Simulation summary

We ran DFT-r2SCAN on a Zn atom (bonded to 4 O; 3.51 Å from the defect) at an O vacancy holding one H (charge +1; as H on metal; the missing O was bonded to 1 In and 2 Ga; nearest metals In at 2.0 Å, Ga at 2.7 Å, Ga at 2.9 Å, Zn at 3.2 Å and Zn at 3.3 Å) in low-density amorphous InGaZnO4 (4.75 g/cm³) (remark: such values missed their lab check; a learned potential made the glass; includes a lasting rearrangement of the glass) and found that its ⁶⁷Zn NMR quadrupolar coupling parameter C_Q is 46.0 MHz and its quadrupole asymmetry parameter η is 0.55.